Simulation summary

Formula  System  Theory  Remark  Result
Al on In's site with added H near the interface of amorphous Al2O3 on amorphous In3GaZn2O8  6.6 Å into the amorphous In3GaZn2O8 from interface 1  HSE06 hybrid DFT  one site in one model; not checked against measurements  E<sub>bind</sub> of H (isolated-atom reference, positive = stable against loss of the atom), E<sub>F</sub> at mid-gap of amorphous In<sub>3</sub>GaZn<sub>2</sub>O<sub>8</sub> 4.42 eV; E<sub>bind</sub> of H (isolated-atom reference, positive = stable against loss of the atom), E<sub>F</sub> at the amorphous In<sub>3</sub>GaZn<sub>2</sub>O<sub>8</sub> CBM 3.29 eV
a-SiO<sub>2</sub> with a surface OH coverage of 4.1 per nm²  reaction OH* + triazole → C2H2N3* + H2O (triazole = 1,2,4-triazole), surface cell area 1.45 nm²  rev-vdW-DF2//r2SCAN+rVV10  not checked against measurements; one patch of a glass that a learned potential made; the slab has a lower form  reaction energy from the separated reactants to the adsorbed products -0.25 eV; reaction energy to the fully separated products, referenced to the separated reactants 0.46 eV; annealed-surface reaction energy, separated reactants to separated products 0.26 eV; E<sub>des</sub> of the gaseous product 0.71 eV
Mo (110), bare  full inhibitor layer of butyl(dimethylamino)dimethylsilane (bound by SiMe2(nBu)(NMe2) → SiC8H20N* + ½ H2), 1.54 nm² surface unit cell, packing density 2.0 molecules/nm²  r2SCAN+rVV10  -  surface work function 2.81 eV
zincblende Si<sub>0.5</sub>Ge<sub>0.5</sub>  boron incorporated on the silicon sublattice (B<sub>Si</sub>), ordered alloy, ground-state structure in each charge state  HSE06 hybrid DFT  the same atoms are lower as another defect; not checked against measurements  ΔV<sub>rel</sub> (q = -1, E<sub>F</sub> = E<sub>V</sub>) -17.6 Å³; relaxation volume at charge -1, Fermi level at the bottom of the conduction band -14.8 Å³; dE_f/dε_∥ ((001) biaxial strain, tension positive, charge state -1, E<sub>F</sub> = E<sub>VBM</sub>) 121 meV/%; slope of defect formation energy vs. tensile strain, uniaxial stress along [110], charge -1, Fermi level at the valence band edge 58 meV/%
bare (110)-oriented tungsten surface  ordered monolayer of the phosphonic acid C10H6F17O3P (R-PO(OH)2 → RPO3* + H2, R = 1H,1H,2H,2H-perfluorodecyl), coverage 2.36 molecules nm⁻², 1 per surface cell  r2SCAN+rVV10 on rev-vdW-DF2 geometries  this kind of calculation missed its lab check; such changes were mostly too negative  overlayer-induced change in work function ΔW -0.75 eV
AlCl2I* on Al/Rh-terminated RhAl(110)  -  optB88-vdW//rev-vdW-DF2  the same calculation in rev-vdW-DF2 missed its lab check; a pose with a barely broken bond is lower; some starts fell apart, so it may be short-lived  surface binding energy of the adsorbate, E<sub>b</sub> (negative if bound) -2.37 eV; formation energy (reference phases: Al(s), HCl(g), HI(g), H<sub>2</sub>(g)) -5.53 eV
orthorhombic Pca2_1 HfO<sub>2</sub> with Al and Gd on 3.12% and 3.12% of the cation sites and compensating V_O on 1.56% of the O sites  unstressed, a single quasi-random Hf<sub>30</sub>AlGdO<sub>63</sub> supercell, uniform P reversal in which polar and spacer layers trade places  r2SCAN meta-GGA  not checked against measurements; another path to the same state is lower  polarization switching barrier 58.5 meV per formula unit
third transition state in the aqueous cleavage of the W-O bond of WO2(OH)-OWO2OH (a cluster model of WO3) by F⁻  3 further explicit waters, etchant at 1 mol/L, a path on which the metal first binds the new group; at this point: W-O breaks  ωB97M-V/SMD//B3LYP-D4  -  WBI of the W–O bond to the leaving group 0.03; charge of the central W in Knizia's intrinsic atomic orbital scheme 2.13 e; net atomic charge of the leaving O from IAO population analysis -0.83 e
the gas-phase dissociative ionization e⁻ + BeI → Be + I⁺ + 2 e⁻  -  B2GP-PLYP-D3(BJ)//ωB97X-D3(BJ)  not checked against measurements  0 K thermochemical threshold energy 12.65 eV
elementary step Al(CH3CH(CH3)O)Cl2* → CH3CH(CH3)O* + AlCl2* on Al3Ti(110) with Al termination  -  RPBE//rev-vdW-DF2  -  forward barrier E<sub>a</sub>,fwd, referenced to the adsorbed reactant 0.88 eV; transition-state energy relative to the gas-phase reactant -0.59 eV
aqueous reaction of water with Si(OH)<sub>3</sub>-NH<sub>2</sub> (a model cluster for silicon nitride) that breaks the Si–N bond with the help of H<sub>2</sub>PO<sub>4</sub>⁻  plus 3 explicit H2O, etchant conc. 1 M, proceeding associatively on a path other than the lowest found  r2SCAN-D4/SMD//B3LYP-D4  this method missed its lab check; ωB97M-V's Si-N barriers are far below those from measured etch rates  maximum Gibbs energy rise from the reactants or any minimum to a later transition state at 25 °C 52.5 kJ/mol
reaction CF<sub>3</sub>SF<sub>5</sub>(g) + e⁻ → SF<sub>5</sub>⁺(g) + CF<sub>3</sub>(g) + 2e⁻  parent molecule: trifluoromethylsulfur pentafluoride  B2GP-PLYP-D3(BJ)//ωB97X-D3(BJ)  not checked against measurements  0 K thermochemical threshold energy 12.32 eV